First-principles data

We ran r2SCAN on HSE06 geometries on a substitutional Pd impurity at the Ga site in zinc-blende GaP (charge 0, spin 3/2, about Td symmetry, nucleus: Pd with 4 P at 2.36 Å, part of the defect and with the most spin) (remark: transition-metal guests' couplings missed their lab check; the ground state is unsure; the orbital term is left out, and may be large) and found that its dipolar ¹⁰⁵Pd hyperfine coupling constant T (A∥ = A_iso + 2T) is 0.00 MHz.